Calculated properties

- fluorine substituting for oxygen in amorphous gallium zinc oxide with Ga:Zn = 1:2, at an O site originally bonded to Ga at 1.86 Å, Ga at 1.88 Å, Zn at 1.96 Å: HSE06 hybrid DFT (remark: a learned potential made the glass; not checked against measurements; one site in one model) O vacancy filling energy relative to ½F2 (q = 0 empty, q = +1 filled, E_F at the CBM, negative if exothermic) -4.24 eV, O vacancy filling energy relative to ½F2 (q = +2 empty, q = +1 filled, E_F at the CBM, negative if exothermic) -5.30 eV
- chlorine substituting for oxygen in amorphous gallium zinc oxide with Ga:Zn = 1:1, at an O site originally bonded to Ga at 1.86 Å, Ga at 1.87 Å, Zn at 1.93 Å: HISS (remark: a learned potential made the glass; not checked against measurements; one site in one model) O vacancy filling energy relative to ½Cl2 (q = 0 empty, q = +1 filled, E_F at the CBM, negative if exothermic) -1.19 eV, O vacancy filling energy relative to ½Cl2 (q = +2 empty, q = +1 filled, E_F at the CBM, negative if exothermic) -3.09 eV
- fluorine substituting for oxygen in amorphous indium zinc oxide with In:Zn = 1:5, at an O site originally bonded to Zn at 1.96 Å, Zn at 1.99 Å, Zn at 2.01 Å, Zn at 2.09 Å: HSE06 hybrid DFT (remark: a learned potential made the glass; not checked against measurements; one site in one model; includes a lasting rearrangement of the glass) O vacancy filling energy relative to ½F2 (q = 0 empty, q = +1 filled, E_F at the CBM, negative if exothermic) -5.16 eV, O vacancy filling energy relative to ½F2 (q = +2 empty, q = +1 filled, E_F at the CBM, negative if exothermic) -4.56 eV
- chlorine substituting for oxygen in amorphous gallium zinc oxide with Ga:Zn = 5:1, at an O site originally bonded to Ga at 1.85 Å, Ga at 1.85 Å, Ga at 1.89 Å: HSE06 (relaxed in HSE06) (remark: a learned potential made the glass; not checked against measurements; one site in one model; a lower form of another sort isn't counted) O vacancy filling energy relative to ½Cl2 (q = 0 empty, q = +1 filled, E_F at the CBM, negative if exothermic) 0.07 eV, O vacancy filling energy relative to ½Cl2 (q = +2 empty, q = +1 filled, E_F at the CBM, negative if exothermic) -0.31 eV
- chlorine-on-oxygen substitutional defect in Ga2O3 (amorphous), at an O site originally bonded to Ga at 1.79 Å, Ga at 1.86 Å, Ga at 1.98 Å: HISS (remark: a learned potential made the glass; not checked against measurements; one site in one model) O vacancy filling energy relative to ½Cl2 (q = 0 empty, q = +1 filled, E_F at the CBM, negative if exothermic) -0.32 eV
- chlorine incorporated in place of oxygen in an amorphous oxide of In, Ga and Zn in the atomic ratio 4:1:1, at an O site originally bonded to In at 2.12 Å, In at 2.15 Å, In at 2.17 Å, In at 2.20 Å: HISS (remark: a learned potential made the glass; not checked against measurements; one site in one model; includes a lasting rearrangement of the glass) O vacancy filling energy relative to ½Cl2 (q = 0 empty, q = +1 filled, E_F at the CBM, negative if exothermic) -2.38 eV, O vacancy filling energy relative to ½Cl2 (q = +2 empty, q = +1 filled, E_F at the CBM, negative if exothermic) -1.35 eV
- chlorine substituting for oxygen in amorphous gallium zinc oxide with Ga:Zn = 2:1, mean over sites: DD-PBE0 (remark: a learned potential made the glass; not checked against measurements) O vacancy filling energy relative to ½Cl2 (q = 0 empty, q = +1 filled, E_F at the CBM, negative if exothermic) -0.99 eV, O vacancy filling energy relative to ½Cl2 (q = +2 empty, q = +1 filled, E_F at the CBM, negative if exothermic) -3.07 eV
- chlorine substituting for oxygen in amorphous indium gallium oxide with In:Ga = 1:2, at an O site originally bonded to Ga at 1.88 Å, Ga at 1.94 Å, Ga at 2.03 Å, Ga at 2.07 Å: DD-PBE0 (remark: a learned potential made the glass; not checked against measurements; one site in one model; includes a lasting rearrangement of the glass) O vacancy filling energy relative to ½Cl2 (q = 0 empty, q = +1 filled, E_F at the CBM, negative if exothermic) -0.25 eV, O vacancy filling energy relative to ½Cl2 (q = +2 empty, q = +1 filled, E_F at the CBM, negative if exothermic) -1.38 eV